First-principles data

formula & space group & method & remark & energy of mixing from ScAl2N3 and InAl2N3 in the Cm structure [meV/atom] \\
\hline
ScInAl$_{4}$N$_{6}$ & Cm & LDA & doubtful: it includes the strain energy of another functional's geometry & 1.990 \\